DFT results

1. Ga2Al2C [R-3m, #166], (01-12) surface plane: r²SCAN WF 3.87 eV